We ran LDA on the Sc_Cr defect in C40 CrSi2 (space group P6222, no. 180) (substitution level 1/9) (remark: doubtful: the moment doesn't fit the electron count, so bands are partly filled on this k-mesh) and found that its total spin moment per cell is 0.533 μB and its maximum atom-resolved spin moment is 0.103 μB. We ran AM05 on the (010) surface of AlCu3Ti2 (space group Cmmm, no. 65) (film 6.3 angstroms in thickness) and found that its DOS near E_F (about ±0.2 eV) is 1.075 states/eV per atom, its spin polarisation of the electronic states near the Fermi level is 2.90 % and its maximum atom-resolved spin moment is 0.363 μB. We ran r2SCAN-L on the v_La^× defect in AlPtLaSi2 (space group I4mm, no. 107) (45-site supercell, all Δμ = 0 relative to the elemental phases) (remark: doubtful: it includes the strain energy of another functional's geometry) and found that its formation energy E_f is 3.91 eV. When the (10-10) surface of InRuSc (space group P-62m, no. 189) (film 17.5 angstroms in thickness) is calculated with r2SCAN, the average nearest-neighbor distance is 2.719 angstrom, the extent of the slab's atomic coordinates along the surface normal is 16.34 angstrom and the minimum distance between any two atoms is 2.649 angstrom. We ran r2SCAN+D3(BJ) on Mo3V4 (space group R-3m, no. 166) and found that its DOS near E_F (about ±0.4 eV) is 0.914 states/eV per atom. When the Fe_As defect in enargite Cu3AsS4 (substitution level 1/4) is calculated with PBEsol, the energy of substitution is -0.60 eV. When NpS2 (space group P4/nmm, no. 129) is calculated with PBEsol, the lattice parameter a is 3.856 angstrom and the c is 7.456 angstrom. When the Mo_Zr defect (site 1 of 4) in Ti3Zr5N8 (space group Cmm2, no. 35) (substitution level 1/10) is calculated with PBEsol, the energy of substitution is 2.82 eV. When the Al_Ta defect in PdTa (space group P4/nmm, no. 129) (substitution level 1/16) is calculated with PBEsol, the DOS near E_F (about ±0.4 eV) is 0.503 states/eV per atom. When B substituting for N in Hf2InN (space group R-3m) (1 in 7) is calculated with HSE06 (remark: doubtful), the energy of substitution is 1.15 eV. We ran optPBE-vdW on the v_Zn^× defect (5-fold site) in Ga4Zn3PtLa2 (space group P-4m2, no. 115) (40-atom supercell) and found that its DOS near E_F (about ±0.4 eV) is 0.505 states/eV per atom. When AlInPSb (space group P3m1, no. 156) is calculated with PET-MAD-S 1.6 (machine-learned potential), the V/N is 27.5 Å^3/atom.